WMo<sub>5</sub>N<sub>6</sub> (space group No. 12) by LDA (remark: doubtful: it includes the strain energy of another functional's geometry) => formation energy -0.79 eV per atom
PtTa4C4Sn (space group P3m1) by r²SCAN => calculated band gap 0.00 eV
BiSbO<sub>4</sub> (space group No. 65), -0.8% biaxial strain in the (001) plane by LDA => hole mass (harmonic mean over directions) 0.677 m_e, energy relative to the unstrained cell 1.443 meV/atom, mean in-plane stress, positive in tension -2.046 GPa
NaLi5Mn3F18 (space group C2) by r²SCAN => largest spin moment on one atom 2.820 μB